Relaxed structures from a DFT study of Ca on Al's site at the threading edge (a-type) dislocation in AlN (P63mc)

They can include metastable forms and reference structures, such as a clean host or a free molecule. Learned potentials proposed many of the starting structures, and made any amorphous part.

The defect in the dipole's cell (Al339CaN340, net moment 1 μB), relaxed in r2SCAN:
680
Lattice="26.4386 0 -0.0002 1.6211 26.9622 -0.0001 0 0 9.9566" pbc="T T T"
Al 26.408 19.273 -0.001
Al 23.598 18.637 0.133
N 8.989 9.051 1.821
N 20.84 19.037 1.842
N 22.179 0.149 1.899
N 18.896 0.187 1.907
N 25.507 0.274 1.9
N 2.386 0.435 1.897
N 15.583 0.362 1.9
N 5.699 0.602 1.899
N 12.266 0.565 1.899
N 8.982 0.667 1.9
N 20.561 2.815 1.897
N 23.803 2.829 1.898
N 0.647 2.944 1.898
N 17.313 2.897 1.899
N 3.961 3.109 1.899
N 14.016 3.071 1.9
N 7.318 3.308 1.902
N 10.664 3.293 1.902
N 19.005 5.512 1.895
N 22.184 5.475 1.893
N 25.375 5.52 1.895
N 2.167 5.649 1.899
N 15.8 5.63 1.899
N 12.519 5.847 1.907
N 5.465 5.863 1.907
N 8.991 6.242 1.934
N 20.661 8.183 1.886
N 23.724 8.181 1.886
N 17.618 8.277 1.886
N 26.779 8.273 1.886
N 3.343 8.458 1.881
N 14.63 8.456 1.882
N 6.216 8.745 1.857
N 11.759 8.736 1.858
N 19.216 10.949 1.879
N 22.196 10.881 1.879
N 25.18 10.937 1.879
N 1.691 11.111 1.88
N 16.275 11.127 1.88
N 4.596 11.36 1.873
N 13.376 11.366 1.873
N 7.492 11.609 1.858
N 10.485 11.609 1.858
N 20.724 13.612 1.873
N 23.674 13.599 1.873
N 17.805 13.798 1.877
N 26.598 13.769 1.878
N 3.069 14.006 1.878
N 14.901 14.03 1.878
N 5.995 14.222 1.872
N 11.978 14.231 1.872
N 8.988 14.298 1.869
N 22.201 16.256 1.86
N 19.312 16.443 1.87
N 25.09 16.414 1.873
N 1.549 16.658 1.881
N 16.42 16.703 1.88
N 4.487 16.864 1.878
N 13.481 16.885 1.878
N 7.48 16.971 1.876
N 10.491 16.977 1.876
N 23.56 19.068 1.851
N 26.395 19.3 1.892
N 18.011 19.363 1.878
N 2.904 19.498 1.879
N 15.052 19.539 1.88
N 5.927 19.624 1.882
N 12.034 19.643 1.881
N 8.982 19.672 1.881
N 20.072 21.897 1.882
N 24.376 21.947 1.943
N 16.863 22.127 1.888
N 27.482 22.053 1.899
N 4.229 22.218 1.892
N 7.397 22.312 1.889
N 10.553 22.33 1.889
N 13.704 22.266 1.889
N 22.143 24.406 1.926
N 18.757 24.615 1.901
N 25.552 24.557 1.906
N 2.446 24.734 1.895
N 15.447 24.825 1.896
N 5.728 24.89 1.894
N 8.971 24.973 1.895
N 12.198 24.951 1.895
Al 18.924 2 2.478
Al 22.181 1.961 2.474
Al 25.468 2.068 2.477
Al 2.336 2.224 2.478
Al 15.632 2.162 2.477
Al 5.667 2.402 2.478
Al 12.306 2.369 2.477
Al 8.988 2.479 2.477
Al 20.586 4.614 2.478
Al 23.787 4.627 2.479
Al 0.579 4.733 2.481
Al 17.378 4.696 2.48
Al 3.854 4.893 2.483
Al 14.121 4.862 2.482
Al 7.216 5.097 2.501
Al 10.771 5.083 2.502
Al 19.108 7.308 2.483
Al 22.191 7.27 2.482
Al 25.281 7.314 2.483
Al 1.913 7.436 2.486
Al 16.054 7.423 2.485
Al 4.911 7.624 2.487
Al 13.065 7.612 2.486
Al 7.731 7.927 2.493
Al 10.24 7.917 2.491
Al 20.686 9.972 2.482
Al 23.704 9.969 2.482
Al 17.691 10.07 2.482
Al 26.708 10.064 2.483
Al 3.228 10.252 2.481
Al 14.744 10.254 2.48
Al 6.127 10.516 2.476
Al 11.848 10.512 2.475
Al 8.988 10.748 2.474
Al 19.215 12.732 2.48
Al 22.195 12.657 2.481
Al 25.181 12.717 2.482
Al 1.685 12.903 2.48
Al 16.284 12.922 2.478
Al 4.596 13.144 2.478
Al 13.378 13.153 2.477
Al 7.508 13.357 2.479
Al 10.467 13.359 2.479
Al 20.707 15.377 2.48
Al 23.686 15.361 2.482
Al 17.793 15.584 2.478
Al 26.612 15.555 2.482
Al 3.078 15.797 2.479
Al 14.894 15.823 2.478
Al 6.01 15.995 2.479
Al 11.962 16.004 2.479
Al 8.986 16.066 2.479
Al 22.218 18.003 2.482
Al 19.335 18.212 2.475
Al 25.047 18.208 2.489
Al 1.491 18.454 2.48
Al 16.472 18.499 2.477
Al 4.447 18.649 2.477
Al 13.513 18.67 2.477
Al 7.465 18.751 2.478
Al 10.499 18.758 2.478
Al 18.348 21.133 2.469
Al 25.961 21.063 2.452
Al 2.685 21.277 2.463
Al 15.234 21.321 2.471
Al 5.837 21.407 2.474
Al 12.107 21.427 2.474
Al 8.976 21.457 2.475
Al 20.378 23.691 2.471
Al 23.915 23.658 2.502
Al 27.274 23.832 2.459
Al 17.041 23.912 2.471
Al 4.124 24.001 2.471
Al 7.366 24.101 2.474
Al 10.576 24.12 2.474
Al 13.789 24.055 2.473
Al 22.155 26.258 2.475
Al 18.823 26.419 2.475
Al 25.495 26.362 2.461
Al 2.383 26.52 2.473
Al 15.504 26.621 2.474
Al 5.694 26.681 2.474
Al 8.971 26.771 2.474
Al 12.224 26.751 2.474
Al 21.264 20.657 2.561
N 7.701 7.835 4.344
N 10.273 7.828 4.344
N 8.988 10.718 4.33
N 22.198 17.932 4.335
N 18.924 2.019 4.389
N 22.182 1.987 4.387
N 25.471 2.102 4.384
N 15.63 2.186 4.388
N 2.337 2.256 4.387
N 5.672 2.43 4.392
N 12.302 2.394 4.392
N 8.988 2.501 4.392
N 20.587 4.628 4.383
N 23.787 4.645 4.382
N 17.382 4.709 4.385
N 0.576 4.755 4.383
N 3.849 4.916 4.388
N 14.125 4.881 4.388
N 7.232 5.129 4.396
N 10.755 5.115 4.395
N 19.113 7.306 4.374
N 22.191 7.273 4.375
N 25.277 7.316 4.374
N 1.898 7.431 4.372
N 16.069 7.413 4.372
N 4.879 7.6 4.365
N 13.097 7.586 4.365
N 20.684 9.963 4.37
N 23.706 9.962 4.37
N 17.686 10.055 4.369
N 26.713 10.053 4.369
N 3.233 10.233 4.367
N 14.739 10.233 4.368
N 6.131 10.488 4.356
N 11.844 10.482 4.356
N 22.194 12.645 4.366
N 19.202 12.713 4.365
N 25.192 12.7 4.366
N 1.699 12.883 4.367
N 16.27 12.901 4.368
N 4.61 13.124 4.364
N 13.364 13.131 4.364
N 7.516 13.337 4.353
N 10.459 13.338 4.353
N 23.692 15.335 4.359
N 20.694 15.351 4.357
N 26.625 15.531 4.365
N 17.782 15.566 4.365
N 3.088 15.779 4.368
N 14.883 15.802 4.368
N 6.018 15.98 4.363
N 11.954 15.988 4.364
N 8.986 16.053 4.362
N 19.353 18.204 4.352
N 25.05 18.15 4.357
N 1.479 18.441 4.37
N 16.479 18.481 4.369
N 4.446 18.639 4.371
N 7.465 18.745 4.37
N 13.514 18.659 4.37
N 10.499 18.751 4.37
N 21.451 20.722 4.37
N 18.391 21.134 4.383
N 25.915 21.064 4.406
N 2.674 21.278 4.376
N 15.248 21.321 4.38
N 5.833 21.412 4.379
N 12.113 21.43 4.378
N 8.978 21.461 4.378
N 20.381 23.699 4.393
N 23.913 23.676 4.433
N 17.047 23.925 4.387
N 27.272 23.863 4.382
N 4.124 24.021 4.384
N 7.368 24.117 4.383
N 10.579 24.133 4.383
N 13.793 24.069 4.384
N 22.158 26.277 4.395
N 18.822 26.443 4.39
N 25.497 26.41 4.376
N 2.385 26.554 4.386
N 15.502 26.644 4.388
N 5.697 26.708 4.387
N 8.973 26.792 4.387
N 12.224 26.771 4.387
Al 5.45 5.871 4.942
Al 12.531 5.853 4.941
Al 8.987 6.297 4.862
Al 8.989 8.992 4.943
Al 18.899 0.212 4.962
Al 22.187 0.182 4.967
Al 25.512 0.314 4.964
Al 15.582 0.389 4.964
Al 2.387 0.466 4.965
Al 5.699 0.625 4.963
Al 12.264 0.587 4.963
Al 8.981 0.685 4.962
Al 20.563 2.834 4.965
Al 17.315 2.917 4.963
Al 23.806 2.853 4.964
Al 0.648 2.972 4.964
Al 3.96 3.135 4.962
Al 14.016 3.095 4.961
Al 7.318 3.333 4.956
Al 10.663 3.319 4.955
Al 19.01 5.521 4.964
Al 22.186 5.486 4.964
Al 25.372 5.533 4.963
Al 15.81 5.638 4.959
Al 2.157 5.662 4.959
Al 20.661 8.179 4.968
Al 23.724 8.178 4.968
Al 17.621 8.267 4.968
Al 26.777 8.268 4.968
Al 3.337 8.444 4.968
Al 14.636 8.438 4.967
Al 6.221 8.71 4.958
Al 11.755 8.7 4.957
Al 19.208 10.933 4.97
Al 22.195 10.868 4.971
Al 25.188 10.923 4.971
Al 1.703 11.094 4.969
Al 16.264 11.107 4.968
Al 4.61 11.338 4.966
Al 13.363 11.341 4.965
Al 7.503 11.58 4.963
Al 10.473 11.579 4.963
Al 20.713 13.588 4.972
Al 23.681 13.575 4.974
Al 26.616 13.746 4.97
Al 17.79 13.777 4.968
Al 3.086 13.987 4.968
Al 14.883 14.006 4.967
Al 6.009 14.203 4.967
Al 11.962 14.209 4.966
Al 8.987 14.281 4.965
Al 22.194 16.205 4.977
Al 19.304 16.428 4.969
Al 25.106 16.368 4.978
Al 1.561 16.647 4.972
Al 16.407 16.68 4.967
Al 4.496 16.849 4.97
Al 13.47 16.867 4.969
Al 7.482 16.96 4.968
Al 10.486 16.965 4.968
Al 20.88 19.042 4.964
Al 18.028 19.341 4.968
Al 26.369 19.287 4.986
Al 2.892 19.489 4.976
Al 15.058 19.526 4.97
Al 5.921 19.619 4.97
Al 12.034 19.636 4.969
Al 8.98 19.669 4.969
Al 20.108 21.898 4.959
Al 16.877 22.131 4.965
Al 27.484 22.076 4.972
Al 4.219 22.227 4.968
Al 7.393 22.321 4.967
Al 10.552 22.337 4.967
Al 13.708 22.272 4.967
Al 22.138 24.446 4.974
Al 18.758 24.642 4.965
Al 25.592 24.637 4.973
Al 2.449 24.764 4.969
Al 15.448 24.845 4.965
Al 5.727 24.91 4.966
Al 8.971 24.989 4.965
Al 12.198 24.967 4.965
Al 23.552 18.843 5.086
Al 24.448 22.027 5.152
N 6.217 8.745 6.835
N 11.759 8.736 6.836
N 8.989 9.051 6.799
N 7.492 11.609 6.836
N 10.485 11.609 6.836
N 20.721 13.606 6.849
N 5.995 14.223 6.85
N 8.988 14.298 6.847
N 22.196 16.237 6.839
N 20.836 19.026 6.826
N 26.392 19.296 6.844
N 18.896 0.19 6.877
N 22.184 0.153 6.884
N 25.515 0.29 6.874
N 2.388 0.439 6.875
N 15.583 0.362 6.878
N 5.7 0.602 6.877
N 12.267 0.564 6.878
N 8.982 0.667 6.878
N 20.561 2.816 6.876
N 23.804 2.832 6.876
N 0.651 2.949 6.875
N 17.313 2.898 6.876
N 3.962 3.11 6.877
N 14.016 3.071 6.878
N 7.319 3.308 6.88
N 10.664 3.293 6.88
N 19.005 5.512 6.873
N 22.184 5.476 6.872
N 25.375 5.521 6.873
N 15.799 5.63 6.877
N 2.169 5.651 6.877
N 12.519 5.847 6.885
N 5.465 5.863 6.885
N 8.991 6.242 6.912
N 20.66 8.183 6.864
N 23.724 8.181 6.864
N 17.618 8.276 6.864
N 26.779 8.273 6.864
N 3.343 8.458 6.859
N 14.63 8.456 6.86
N 19.215 10.947 6.857
N 22.196 10.88 6.857
N 25.181 10.935 6.857
N 1.692 11.11 6.857
N 16.275 11.127 6.858
N 4.597 11.36 6.851
N 13.376 11.366 6.851
N 23.674 13.594 6.851
N 17.804 13.797 6.856
N 26.6 13.765 6.854
N 3.069 14.007 6.856
N 14.9 14.03 6.856
N 11.978 14.231 6.85
N 19.31 16.442 6.851
N 25.093 16.404 6.853
N 1.55 16.66 6.857
N 16.419 16.703 6.858
N 4.488 16.864 6.856
N 13.48 16.885 6.856
N 7.48 16.971 6.854
N 10.491 16.977 6.854
N 23.549 19.042 6.856
N 18.011 19.362 6.856
N 2.903 19.5 6.861
N 15.052 19.539 6.858
N 5.927 19.624 6.859
N 12.034 19.643 6.859
N 8.982 19.672 6.86
N 20.076 21.897 6.866
N 16.867 22.126 6.867
N 27.501 22.067 6.857
N 4.231 22.218 6.865
N 7.397 22.313 6.866
N 10.553 22.33 6.867
N 13.705 22.266 6.867
N 22.128 24.42 6.879
N 18.757 24.615 6.88
N 25.597 24.612 6.868
N 2.453 24.74 6.875
N 15.448 24.824 6.874
N 5.73 24.89 6.872
N 8.972 24.973 6.873
N 12.199 24.951 6.873
N 24.347 21.95 6.959
Al 22.218 17.981 7.447
Al 25.043 18.2 7.448
Al 18.358 21.132 7.447
Al 15.236 21.321 7.449
Al 17.043 23.911 7.45
Al 18.923 2.001 7.455
Al 22.182 1.966 7.457
Al 25.473 2.076 7.458
Al 2.337 2.226 7.457
Al 15.632 2.162 7.455
Al 5.668 2.402 7.456
Al 12.306 2.369 7.455
Al 8.988 2.479 7.455
Al 20.586 4.615 7.458
Al 23.787 4.629 7.458
Al 0.581 4.736 7.459
Al 17.377 4.696 7.457
Al 3.854 4.894 7.461
Al 14.121 4.862 7.46
Al 7.217 5.097 7.479
Al 10.771 5.083 7.48
Al 19.107 7.308 7.461
Al 22.191 7.27 7.46
Al 25.282 7.314 7.461
Al 1.913 7.437 7.464
Al 16.053 7.423 7.463
Al 4.911 7.624 7.465
Al 13.065 7.612 7.464
Al 7.731 7.927 7.471
Al 10.241 7.917 7.47
Al 20.686 9.971 7.46
Al 23.704 9.969 7.46
Al 17.69 10.069 7.46
Al 26.709 10.064 7.46
Al 3.228 10.251 7.459
Al 14.744 10.254 7.458
Al 6.127 10.516 7.454
Al 11.848 10.512 7.453
Al 8.988 10.748 7.452
Al 19.213 12.728 7.458
Al 22.195 12.655 7.458
Al 25.183 12.715 7.458
Al 1.686 12.901 7.457
Al 16.283 12.922 7.457
Al 4.596 13.145 7.456
Al 13.377 13.153 7.455
Al 7.508 13.358 7.457
Al 10.467 13.359 7.457
Al 20.703 15.369 7.455
Al 23.688 15.357 7.457
Al 17.791 15.584 7.457
Al 26.616 15.55 7.453
Al 3.079 15.798 7.457
Al 14.893 15.823 7.456
Al 6.01 15.996 7.458
Al 11.961 16.004 7.457
Al 8.986 16.066 7.457
Al 19.334 18.212 7.461
Al 1.486 18.455 7.463
Al 16.472 18.499 7.456
Al 4.447 18.65 7.458
Al 13.513 18.67 7.456
Al 7.465 18.752 7.456
Al 10.499 18.758 7.456
Al 21.32 20.661 7.483
Al 25.991 21.061 7.469
Al 2.69 21.281 7.458
Al 5.838 21.407 7.452
Al 12.108 21.427 7.452
Al 8.977 21.457 7.453
Al 20.384 23.694 7.452
Al 23.945 23.719 7.456
Al 27.282 23.84 7.455
Al 4.127 24.001 7.452
Al 7.367 24.101 7.452
Al 10.577 24.12 7.452
Al 13.789 24.055 7.451
Al 22.151 26.263 7.456
Al 18.824 26.42 7.451
Al 25.511 26.382 7.468
Al 2.385 26.526 7.454
Al 15.504 26.621 7.452
Al 5.695 26.682 7.453
Al 8.971 26.771 7.453
Al 12.224 26.751 7.452
N 4.88 7.598 9.343
N 13.096 7.586 9.343
N 7.701 7.834 9.322
N 10.273 7.828 9.322
N 20.683 9.962 9.348
N 23.706 9.96 9.348
N 26.714 10.05 9.348
N 17.685 10.055 9.348
N 3.235 10.229 9.346
N 14.739 10.234 9.346
N 6.133 10.486 9.334
N 11.844 10.483 9.334
N 8.989 10.718 9.308
N 22.193 12.641 9.344
N 19.199 12.709 9.344
N 25.194 12.694 9.344
N 1.707 12.873 9.345
N 16.27 12.902 9.346
N 4.614 13.119 9.342
N 13.364 13.131 9.343
N 7.518 13.336 9.331
N 10.46 13.338 9.332
N 20.685 15.339 9.334
N 23.696 15.325 9.339
N 26.649 15.503 9.339
N 17.783 15.569 9.344
N 3.101 15.768 9.346
N 14.884 15.803 9.346
N 6.023 15.978 9.342
N 11.955 15.988 9.342
N 8.988 16.053 9.34
N 22.186 17.902 9.308
N 25.104 18.094 9.325
N 19.366 18.213 9.337
N 16.483 18.482 9.348
N 4.458 18.636 9.349
N 7.47 18.745 9.348
N 13.516 18.659 9.349
N 10.501 18.751 9.348
N 21.458 20.746 9.314
N 26.087 20.962 9.325
N 23.847 23.89 9.327
N 18.914 2.034 9.367
N 22.184 1.991 9.366
N 25.474 2.102 9.366
N 15.628 2.189 9.367
N 2.338 2.254 9.366
N 5.673 2.43 9.37
N 12.301 2.394 9.37
N 8.988 2.502 9.37
N 20.587 4.63 9.361
N 23.788 4.645 9.361
N 17.379 4.714 9.362
N 0.577 4.754 9.362
N 3.849 4.915 9.366
N 14.124 4.882 9.367
N 7.232 5.129 9.374
N 10.754 5.116 9.373
N 19.113 7.306 9.353
N 22.191 7.272 9.353
N 25.277 7.315 9.353
N 1.899 7.43 9.35
N 16.068 7.415 9.35
N 1.511 18.407 9.351
N 18.39 21.136 9.362
N 2.704 21.283 9.365
N 15.248 21.322 9.358
N 5.842 21.413 9.358
N 12.114 21.43 9.356
N 8.981 21.462 9.356
N 20.382 23.713 9.377
N 17.047 23.927 9.366
N 27.261 23.852 9.371
N 4.126 24.023 9.364
N 7.369 24.118 9.362
N 10.58 24.134 9.361
N 13.793 24.069 9.362
N 22.122 26.331 9.375
N 25.512 26.411 9.378
N 18.816 26.45 9.368
N 2.386 26.551 9.366
N 15.5 26.646 9.366
N 5.698 26.709 9.365
N 8.974 26.793 9.365
N 12.223 26.771 9.365
Ca 23.822 21.619 9.62
Al 8.987 6.297 9.84
Al 18.885 0.232 9.944
Al 22.187 0.177 9.933
Al 25.511 0.306 9.944
Al 15.579 0.392 9.942
Al 2.385 0.462 9.943
Al 5.699 0.625 9.942
Al 12.264 0.588 9.941
Al 8.981 0.686 9.94
Al 20.562 2.834 9.941
Al 17.31 2.924 9.942
Al 23.807 2.851 9.941
Al 0.648 2.97 9.943
Al 3.959 3.134 9.94
Al 14.015 3.096 9.939
Al 7.318 3.333 9.934
Al 10.663 3.319 9.933
Al 19.01 5.521 9.942
Al 22.186 5.485 9.943
Al 25.373 5.532 9.941
Al 15.809 5.641 9.937
Al 2.158 5.661 9.938
Al 5.45 5.87 9.92
Al 12.53 5.854 9.92
Al 20.661 8.178 9.946
Al 23.724 8.177 9.946
Al 17.62 8.267 9.946
Al 26.777 8.265 9.946
Al 3.338 8.442 9.946
Al 14.636 8.44 9.945
Al 6.221 8.708 9.936
Al 11.755 8.7 9.936
Al 8.989 8.991 9.921
Al 19.207 10.931 9.949
Al 22.195 10.866 9.95
Al 25.189 10.918 9.949
Al 1.706 11.088 9.948
Al 16.264 11.108 9.946
Al 4.611 11.335 9.944
Al 13.363 11.341 9.943
Al 7.504 11.579 9.941
Al 10.473 11.579 9.941
Al 26.624 13.729 9.95
Al 17.79 13.778 9.946
Al 3.091 13.981 9.946
Al 14.883 14.006 9.945
Al 6.011 14.202 9.944
Al 11.963 14.209 9.945
Al 8.988 14.281 9.943
Al 19.306 16.432 9.946
Al 1.576 16.631 9.95
Al 16.408 16.681 9.946
Al 4.501 16.848 9.947
Al 13.471 16.867 9.947
Al 7.484 16.96 9.946
Al 10.488 16.965 9.946
Al 20.903 19.062 9.931
Al 18.033 19.344 9.947
Al 2.902 19.49 9.946
Al 15.061 19.526 9.948
Al 5.927 19.621 9.948
Al 12.036 19.636 9.948
Al 8.982 19.669 9.947
Al 20.102 21.905 9.92
Al 27.456 22.041 9.939
Al 16.876 22.133 9.941
Al 4.227 22.229 9.948
Al 7.397 22.322 9.946
Al 10.554 22.337 9.945
Al 13.709 22.272 9.945
Al 22.157 24.506 9.937
Al 18.759 24.648 9.942
Al 25.517 24.582 9.936
Al 2.435 24.753 9.942
Al 15.448 24.846 9.943
Al 5.726 24.911 9.944
Al 8.971 24.989 9.943
Al 12.198 24.968 9.943
Al 20.709 13.58 9.951
Al 23.683 13.565 9.953
Al 22.184 16.176 9.954
Al 25.136 16.322 9.953
